Computed values

According to r²SCAN+U, calcite-type CrBO3 (remark: the magnetic order is undecided) has a magnetic moment of 0.60 μB per atom. According to r2SCAN, SrPbLuTaO6 (P21) has a magnetic moment of 0.00 μB per atom. According to vdW-DF-cx, Re2AlSi2 (I4/mmm) has a magnetic moment of 0.00 μB per atom. At the r2SCAN level, TlPb2LaSnSe4S (R3m) shows a magnetic moment of 0.00 μB per atom. At the r²SCAN+rVV10 level, alpha-V2O5 (Pmmn) shows a magnetic moment of 0.00 μB per atom. According to r²SCAN+rVV10, RhTa13O34 (P1) has a magnetic moment of 0.00 μB per atom. At the r2SCAN level, Mg2ScNbO6 (R3) shows a magnetic moment of 0.00 μB per atom. At the rev-vdW-DF2 level, Bi2Sn2Te3 (R-3m) shows a magnetic moment of 0.00 μB per atom. According to LDA, NaPt2Si2 (I4/mmm) has a magnetic moment of 0.00 μB per atom. According to r2SCAN, Ra3GaN3 (P63/m) has a magnetic moment of 0.00 μB per atom. At the r²SCAN+U level, Rb2InHfV3O12 (P213) shows a magnetic moment of 0.00 μB per atom. At the r2SCAN level, AgScGeSe3 (R3m) shows a magnetic moment of 0.00 μB per atom. At the r2SCAN level, Ca5Si2N6 (C2/m) shows a magnetic moment of 0.00 μB per atom. According to r²SCAN+rVV10, Ac2AgIn (Fm-3m) has a magnetic moment of 0.00 μB per atom. At the r²SCAN+rVV10 level, HgCd2SeS2 (Cmc21) shows a magnetic moment of 0.00 μB per atom. At the r2SCAN level, AcAlO3 (Pm-3m) shows a magnetic moment of 0.00 μB per atom. According to r2SCAN, Hf2Se (P63/mmc) has a magnetic moment of 0.00 μB per atom. At the HSE06 level, LiB3O2N2 (P21/m) shows a magnetic moment of 0.00 μB per atom. At the r²SCAN+U level, V2Mo3O14 (P2/c) shows a magnetic moment of 0.00 μB per atom. At the r2SCAN level, Ba2Pd (P-3m1) shows a magnetic moment of 0.00 μB per atom. According to r2SCAN, Li8Ta3W2Sb5O30 (P1) has a magnetic moment of 0.00 μB per atom. At the HSE06+D3 level, Cs2KBi (P63/mmc) shows a magnetic moment of 0.00 μB per atom. At the r2SCAN level, WBeC2 (I-42d) shows a magnetic moment of 0.00 μB per atom. At the HSE06 level, MgPtTeO6 (P42nm) shows a magnetic moment of 0.00 μB per atom.